ZnSn2 (Fm-3m); r2SCAN meta-GGA; average Bader volume of Zn: 17.3 Å^3; average Bader volume of Sn: 28.8 Å^3
La2Sc2O5 (Imma); r2SCAN meta-GGA; average Bader volume of La: 20.4 Å^3; average Bader volume of Sc: 11.4 Å^3; average Bader volume of O: 13.5 Å^3
Y2Rh3Zn (P63/mmc); r2SCAN meta-GGA; CIELAB lightness: 80; CIE a*: 1; CIELAB yellow-blue coordinate b*: -1; chroma in the CIE L*a*b* colour space: 1
Y8CoCu2 (C2/m); r2SCAN meta-GGA; ρλ product along the least favorable axis: 45.6 ×10⁻¹⁶ Ω m²; spin polarization of the current: 42 %
Ba2CuPO (P21/m); r2SCAN meta-GGA; elastic constant C11: 72.0 GPa; elastic constant C12: 31.8 GPa; elastic constant C13: 37.7 GPa; elastic constant C22: 132 GPa; elastic constant C23: 34.8 GPa; elastic constant C33: 91.2 GPa
CaGa2Al (Pnma); r2SCAN meta-GGA (remark: metallic, and in good metals electrons carry most of the heat); B/G ratio: 1.44; longitudinal speed of sound: 5.30 km s⁻¹; transverse wave speed cT: 3.18 km s⁻¹; average speed of sound: 3.52 km s⁻¹; θD: 379 K; theoretical minimum κL: 0.85 W/m·K
Hf2TaZn (P4/mmm); r2SCAN meta-GGA; elastic constant C11: 155 GPa; elastic constant C12: 125 GPa; elastic constant C13: 121 GPa; elastic constant C33: 144 GPa; elastic constant C44: 104 GPa; elastic constant C66: 55.5 GPa
HgCr2S4 (Fd-3m); r2SCAN meta-GGA; Hg 5d PDOS per atom integrated over occupied states: 9.9; DOS-weighted average of E − E_VBM over occupied Hg 5d states: -6.70 eV; Cr 3d PDOS per atom integrated over occupied states: 4.7; DOS-weighted average of E − E_VBM over occupied Cr 3d states: -2.08 eV; S 3p PDOS per atom integrated over occupied states: 4.8; DOS-weighted average of E − E_VBM over occupied S 3p states: -2.89 eV